Calculated properties

According to HISS, the Ni_i defect in monoclinic HfO2 (space group P2_1/c, no. 14) (total magnetization (μB): 1 for q = +3, 0 for q = +2) (remark: such values missed their lab check) has a vertical optical emission energy, conduction band to defect, charge +3 before capture of 4.81 eV.
At the HSE06 hybrid DFT level, the Ge_Ti defect in anatase (TiO2) (total magnetization (μB): 1 for q = +1, 0 for q = 0) (remark: the host also self-traps holes; such energies were too low in their lab check) shows an optical ionization energy (vertical) for hole detrapping from charge +1 of 2.11 eV.
According to ωB97M-V/SMD//B3LYP-D4 with no outer waters, [Sb(C2H4NO2)2(OH)(H2O)] dissolved in water (distorted pentagonal pyramidal, singlet, ligand bound by 2 amine N and 2 carboxyl O; ligand, in any protonation state: glycinate) has an IAO charge on Sb of 1.55 e, a mean intrinsic atomic orbital charge per glycinate ligand of -0.54 e, a net charge of the inner-sphere water molecule in the intrinsic atomic orbital basis of 0.07 e, an IAO charge on the hydroxide ligand of -0.53 e and an IAO charge on the most positive H of 0.418 e.
At the r²SCAN+rVV10 level, HfO2 in the tetragonal P42/nmc structure with Y replacing 12.5% of the cations, charge-balanced by vacancies on 3.12% of the O sites (epitaxially strained to the (001) plane of the polar phase at +2% biaxial strain, in its own lowest-energy orientation, single Hf28Y4O62 SQS) (remark: the tetragonal cell is distorted, and is tetragonal only on average) shows a mean Born charge of yttrium of 3.88 e, a mean Born charge of hafnium of 5.08 e and a mean Born charge of oxygen of -2.54 e.
According to BEEF-vdW on rev-vdW-DF2 geometries, an ordered monolayer of the alcohol C8H18O (R-OH → RO* + ½ H2, R = octyl) on bare Al(111) (3.63 molecules per nm², 1 per cell) (remark: this kind of calculation missed its lab check; such changes were mostly too negative; a thicker slab binds a little more weakly) has a change in work function after coating (Δφ) of -1.36 eV.
At the DFT (PBEsol) level, the band of the antisymmetric N-C stretch of CH3 bonded to N (mixed with the rock of CH3 bonded to N; the higher in wavenumber of 2 such; one mode per cell) at the reacting site before the step NMe2* + H* → HNMe2 (earlier: HNMe2 dissociates at a bond to H) on uncovered (111) face of iridium (in-plane cell area of 1.0 nm²) shows an avg. bond length (stretching bonds) of 1.464 Å.
At the RPBE//rev-vdW-DF2 level, the reaction Al(N(CH3)2)2(hfac)* → Al(N(CH3)2)(hfac)* + N(CH3)2* on Al/Cu-terminated η2-CuAl(001) (axes b < c < a) (hfac: hexafluoroacetylacetonate) (remark: this method puts whole depositions too far uphill) shows a reaction energy relative to isolated adsorbed species, without coadsorbate interactions of -0.24 eV.
At the r²SCAN+rVV10 level, Lu-doped antipolar orthorhombic Pbca ZrO2 with 6.25% Lu on the cation sites and 1.56% charge-compensating O vacancies on the O sites (epitaxially strained to the (001) plane of the polar phase at -2% biaxial strain, in its own lowest-energy orientation, single Zr30Lu2O63 SQS) (remark: not checked against measurements) shows an energy relative to the polar orthorhombic Pca2_1 film of -40.7 meV per formula unit.
According to r2SCAN meta-GGA, Cu migration along the N-terminated Ir(111)/TiN(111) coincidence interface (16:13 coincidence cell, rotation angle 13.9°, TiN strained by 0.8% and 0.8%) (remark: this method missed its lab check; an idealized interface) has an energy of Cu in the substitutional position above its ground-state configuration there of 0.23 eV and an energy difference between the Cu interstitial or interstitialcy and the most stable state of Cu there of 0.00 eV.
At the PBEsol on rescaled r²SCAN geometries (VASP) level, Al substituting for Cd at the I2 intrinsic stacking fault on (0001) in Cd1 Se1 (space group P6_3mc, no. 186) (q = +1, with respect to the same defect in the bulk on the polar fault's low-energy side) (remark: not checked against measurements; uncertain by about 0.01 eV from the potential step across the fault) shows a site energy ΔE in a cubic stacking environment, 0.4 Å from the centre of the planar defect towards the cation-terminated face of 0.023 eV and a site energy E_site in cubic (ABC) stacking at a distance of 3.1 Å from the central plane of the fault in the anion-face direction of -0.004 eV.
At the transition-state theory on r²SCAN+rVV10 level, one H2O molecule in vitreous Na2Si2O5 (remark: not checked against measurements; a learned potential made the glass; may hold only below about 10^-8 Pa; for the intact gas, which may also react with the glass; uncertain by an order of magnitude or more; a real film may be far more permeable; in some cells one of the path's saddles is unconfirmed, so the barrier may be too low, or a lower path may be missing) shows a 5-cell median of log₁₀ permeability at 25 °C in the dilute limit, with permeability in mol·m/(m²·s·Pa) of -19.3.
According to r2SCAN meta-GGA, the Cl_O-V_O associate in rutile GeO2 (lowest-energy state along the hop path) (remark: not checked against measurements) has a V_rel (q = +1, E_F = VBM) of 6.6 Å³ and a relaxation volume for q = +1, E_F at the CBM of 14.8 Å³.
According to RPBE, Ru diffusion along the Σ11 (113)[1-10] symmetric tilt grain boundary in fcc Rh (remark: the same calculation in r2SCAN missed its lab check; not relaxed in its magnetic state) has an energy of the Ru_Rh–v_Rh pair above the most favourable Ru configuration there of 1.41 eV.
According to r²SCAN+rVV10//rev-vdW-DF2, NH adspecies on the Al termination of NiAl(100) (remark: the same calculation in rev-vdW-DF2 missed its lab check) has a formation energy ΔE_f with respect to gaseous NH3 and H2 of -0.86 eV.
At the r²SCAN on r²SCAN+rVV10 geometries level, reacted Cl2 (split into 2 × Cl (on Si)) on adsorbate-free β-Si3N4(0001) (adsorbed at a surface density of 0.67 × 10¹⁴ per cm²) (remark: the surface is metastable, as it has a lower form; other products may be lower) shows a ΔE_vac relative to the adsorbate-free surface of 0.23 eV.
At the r2SCAN meta-GGA level, the S_C defect in C (space group Fd-3m, no. 227) (total magnetization (μB): 1 for q = +1, 0 for q = 0) (remark: other motions may carry the capture; the carrier changes its orbital on the way; such barriers missed their lab check, and real ones can be far lower) shows an activation barrier for capture of an electron at charge +1, Marcus model of 0.21 eV.
According to HSE06 hybrid DFT, the Ca_Y-Ge_Y associate in cubic Y2O3 (space group Ia-3, no. 206) (lowest-energy configuration for each charge state) (remark: the supercell may bias an open shell's anisotropy; not checked against measurements) has a formation energy relative to the unstrained crystal at -1.5% hydrostatic volume strain, charge +1, Fermi energy at the valence band edge of -86 meV, a formation energy relative to the unstrained crystal at +1.5% hydrostatic volume strain, charge +1, Fermi energy at the valence band edge of 68 meV, a change in defect formation energy at -2% biaxial strain in the (001) plane, most favorable orientation, charge state +1, Fermi level at the VBM of -193 meV, a change in defect formation energy at +2% biaxial strain in the (001) plane, most favorable orientation, charge state +1, Fermi level at the VBM of 49 meV, a strain-induced shift in formation energy for the lowest-energy defect orientation, uniaxial stress along [110], -1% strain, q = +1, E_F = E_VBM of -44 meV and a strain-induced shift in formation energy for the lowest-energy defect orientation, uniaxial stress along [110], +1% strain, q = +1, E_F = E_VBM of -4 meV.
At the ωB97M-V//r²SCAN+rVV10 level, atomic N adsorbed on the clean GaP(110) surface (adsorbate surface density 0.80 × 10¹⁸ m⁻²) (remark: the same calculation in r2SCAN+rVV10 missed its lab check; a bond of the surface opens) shows an adsorption energy E_ads (negative = exothermic) of -3.46 eV and a binding energy relative to ½ N2 (negative = more stable than ½ N2) of 1.55 eV.
At the r²SCAN+rVV10 level, one NH3 molecule in amorphous TiSi2O6 (at one cell's bottleneck, in a ring of 3 Ti, 6 Si and 9 O atoms, centred 2.25 Å from the nearest atom of the undisturbed glass, closest contact H to O 1.79 Å, at the transition state) (remark: a learned potential made the glass; bonds of the glass change; counted from a lower form of the glass; a lower path may be missing) shows a 7th highest harmonic vibrational wavenumber of the guest in the rigid glass of 530 cm⁻¹, a 8th highest harmonic vibrational wavenumber of the guest in the rigid glass of 410 cm⁻¹, a 9th highest harmonic vibrational wavenumber of the guest in the rigid glass of 360 cm⁻¹, a 10th highest harmonic vibrational wavenumber of the guest in the rigid glass of 290 cm⁻¹ and a 11th highest harmonic vibrational wavenumber of the guest in the rigid glass of 240 cm⁻¹.
According to G0W0@ωB97X-D3(BJ)//ωB97X-D3(BJ), gaseous SeBr (name: selenium monobromide) (remark: not checked against measurements) has an ionisation energy of occupied level 1, counted from the highest, degenerate levels grouped of 9.0 eV, an ionisation energy of occupied level 2, counted from the highest, degenerate levels grouped of 9.4 eV, an ionisation energy of occupied level 3, counted from the highest, degenerate levels grouped of 10.2 eV, an ionisation energy of occupied level 4, counted from the highest, degenerate levels grouped of 11.7 eV, an ionisation energy of occupied level 5, counted from the highest, degenerate levels grouped of 12.2 eV and an ionisation energy of occupied level 6, counted from the highest, degenerate levels grouped of 12.7 eV.
According to r²SCAN+rVV10, a surface Si atom (bonded to 2 Si and 4 Ti, and to Si of the adsorbate; 0.1 Å below the adsorbate-free surface's top heavy atom; one of 2 alike) beside reacted SiBr4 (split into Br2Si (on Si and Ti) and 2 × Br (on Ti)) on pristine (001) facet of C54-type TiSi2 (adsorbed at a surface density of 0.64 × 10¹⁴ per cm²) (remark: the thin slab distorts; the surface is metastable, as it has a lower form; other products may be lower) has a d(Si–Si) of 2.46 Å, a shortest Si-Ti bond distance of 2.53 Å, a longest Si–Ti bond of 3.00 Å and a d(Si–Si) to the adsorbate of 2.24 Å.
According to r²SCAN+rVV10, a slab model of the tetragonal ZrO2 (101) surface (P42/nmc, free-standing, 6 cation layers) (hkl in the 3.6 × 3.6 × 5.2 Å cell setting, 2 H2O/45 Å² adsorbed on each face) (remark: not checked against measurements) has an eff. coordination no., cation layer 1 from the surface, avg. of both faces of 5.8, an eff. coordination no., cation layer 2 from the surface, avg. of both faces of 6.3 and an eff. coordination no., cation layer 3 from the surface, avg. of both faces of 6.5.
At the DFT-LDA level, Na-doped polar orthorhombic ZrO2 (Pca2₁) with Na on 6.25% of cation sites and charge-compensating vacancies on 4.69% of O sites (stress-free, one Zr30Na2O61 SQS, monodomain, 1 = long axis, 3 = polarization direction with fluorite as the nonpolar reference) (remark: not checked against measurements) shows an elastic stiffness constant C11 of 338 GPa, an elastic stiffness constant C22 of 345 GPa, an elastic stiffness constant C33 of 357 GPa, an elastic stiffness constant C23 of 127 GPa, an elastic stiffness constant C13 of 118 GPa and an elastic stiffness constant C12 of 144 GPa.
At the RPBE level, the oxygen monovacancy in the near-interface region of HfO2/SiO2 on (001) Si0.5Ge0.5 under Si-matched in-plane strain (0.3 Å into the Si0.5Ge0.5 from interface 1, the upper (001) face of Si0.5Ge0.5 against SiO2, total charge 0, reaction: Si-Si + HF → Si-F + H-Si) (remark: one path at one site in one model; an end point may not be fully relaxed; more than one step, with one saddle converged; not checked against measurements) shows a transition-state energy, E_TS, with the bare neutral site and HF in the gas phase as the energy zero of 1.91 eV.